Computed values

| crystal | symmetry | system | theory | result |
|---|---|---|---|---|
| RuCrNb2 | Fm-3m | - | LDA | density of states within about 0.2 eV of the Fermi level 0.508 states/eV per atom |
| Al2CuPtIr2 | C2 | - | HSE03+SOC | density of states within about 0.2 eV of the Fermi level 0.421 states/eV per atom |
| ZnLa2Ca | P4/mmm | (100) in-plane biaxial strain of +1.6%, no out-of-plane cell relaxation | MS-PBEl | density of states within about 0.2 eV of the Fermi level 1.070 states/eV per atom; mean Fermi velocity 2.499 10⁵ m/s; energy relative to the unstrained cell 2.550 meV/atom; mean in-plane stress, positive in tension 0.822 GPa |
| NiAs-type NbS | P63/mmc | -1% uniaxial strain along [1-100] | mBEEF | density of states within about 0.2 eV of the Fermi level 0.627 states/eV per atom; mean Fermi velocity 5.568 10⁵ m/s; energy relative to the unstrained cell 0.861 meV/atom; uniaxial stress, positive in tension -1.679 GPa |
| ZnWNb6 | I4/mmm | - | HSEsol | density of states within about 0.2 eV of the Fermi level 0.856 states/eV per atom |
| Sc3As2Bi | P-3m1 | - | r²SCAN | density of states within about 0.2 eV of the Fermi level 0.253 states/eV per atom; shear modulus (Hill average) 46.91 GPa; Young's modulus (Hill average) 118.1 GPa; elastic constant C11 136.7 GPa; elastic constant C12 44.70 GPa; elastic constant C13 60.05 GPa |
| MoCo2 | Immm | +3% biaxial strain in the (001) plane | GGA-PBEsol | density of states within about 0.2 eV of the Fermi level 1.337 states/eV per atom; mean Fermi velocity 2.724 10⁵ m/s; spin polarisation near the Fermi level -41.07 %; largest spin moment on one atom 0.729 μB; energy relative to the unstrained cell 30.38 meV/atom; mean in-plane stress, positive in tension 13.12 GPa |
| Rh3AuAl4 | P4/mmm | - | GGA-PBEsol | density of states within about 0.2 eV of the Fermi level 0.267 states/eV per atom; shear modulus (Hill average) 79.28 GPa; Young's modulus (Hill average) 208.6 GPa; elastic constant C11 301.8 GPa; elastic constant C12 132.3 GPa; elastic constant C13 149.7 GPa |
| Cu3Hg2S3Te2 | R3m | - | vdW-DF3-opt1 | density of states within about 0.2 eV of the Fermi level 0.585 states/eV per atom |
| rock-salt cadmium(II) selenide | - | -2.4% isotropic strain within the (110) plane | vdW-DF-cx | density of states within about 0.2 eV of the Fermi level 0.268 states/eV per atom; mean Fermi velocity 3.976 10⁵ m/s; energy relative to the unstrained cell 9.627 meV/atom; mean in-plane stress, positive in tension -2.957 GPa |
| AgNiTi4 | P4/mmm | fixed Ti4NiCu cell | GGA-PBEsol | density of states within about 0.2 eV of the Fermi level 0.573 states/eV per atom |
| Ag2Y3Sc | P4/mmm | fixed LaY3Ag2 cell | WC | density of states within about 0.2 eV of the Fermi level 1.296 states/eV per atom |
| WTiO5 | Amm2 | - | r²SCAN | density of states within about 0.2 eV of the Fermi level 0.080 states/eV per atom |
| InPd | P63/mmc | on the lattice of InCu | r2SCAN+rVV10 | density of states within about 0.2 eV of the Fermi level 0.336 states/eV per atom; mean Fermi velocity 9.623 10⁵ m/s |
| AlZn2AgCa | Imm2 | - | GGA-PBEsol | density of states within about 0.2 eV of the Fermi level 0.485 states/eV per atom; Drude plasma energy (mean over directions) 6.981 eV; resistivity times mean free path, ρλ (mean over directions) 8.897 10⁻¹⁶ Ω m² |
| AgSn | Pmma | - | vdW-DF3-opt1 | density of states within about 0.2 eV of the Fermi level 0.326 states/eV per atom; mean Fermi velocity 10.57 10⁵ m/s |
| A15 PtV3 | Pm-3n | +1.5% axial strain along [110] at fixed cross-section | HSE | density of states within about 0.2 eV of the Fermi level 0.934 states/eV per atom; energy relative to the unstrained cell 3.668 meV/atom; uniaxial stress, positive in tension 5.814 GPa |
| Cu3AlNi2 | P3m1 | on the lattice of Ru3AlNi2 | HISS | density of states within about 0.2 eV of the Fermi level 0.255 states/eV per atom; spin polarisation near the Fermi level -1.95 %; largest spin moment on one atom 1.291 μB |
| Bi2SrS6 | P-31m | - | PBEsol+D3(BJ) | density of states within about 0.2 eV of the Fermi level 0.342 states/eV per atom |
| Al2Pt2Ba | I4/mmm | fixed BaPt2Zn2 cell | r2SCAN+SOC | density of states within about 0.2 eV of the Fermi level 0.511 states/eV per atom |
| VAu3Cu2 | P4/mmm | on the lattice of VPd3Cu2 | HSE | density of states within about 0.2 eV of the Fermi level 0.425 states/eV per atom |
| Mo5Ti3 | Amm2 | - | HSE | density of states within about 0.2 eV of the Fermi level 0.882 states/eV per atom |
| Ti2CuAs4 | P-4m2 | - | LDA | density of states within about 0.2 eV of the Fermi level 0.384 states/eV per atom |
| Co2Fe | C2/c | +2.4% uniaxial strain along [010] | r²SCAN | density of states within about 0.2 eV of the Fermi level 0.824 states/eV per atom; spin polarisation near the Fermi level -70.78 %; largest spin moment on one atom 2.827 μB |